Calculated properties

HfZrRh<sub>2</sub>Sb<sub>2</sub> (hafnium zirconium rhodium antimonide) (R3m) by LAK => average electron effective mass 1.61 m0
RhPdO<sub>2</sub> delafossite by vdW-DF-cx => volume 12.0 Å³ per atom
Rh<sub>2</sub>ZnIn intermetallic (P4/mmm), +2% isotropic strain within the (110) plane by HSE => lowest optical-branch frequency at the BZ center (negative for an imaginary mode) 115.8 cm^-1
InBSb<sub>2</sub> (P-4m2), uniaxial strain ε = -1% along [100] by PET-OMat-S (machine-learned potential) => volume 26.3 Å³ per atom